DFT results

Task: estimate the hybrid DFT (HSE06) result for AgGa2VO6 [C2/c].
Answer: computed band-gap energy 3.7 eV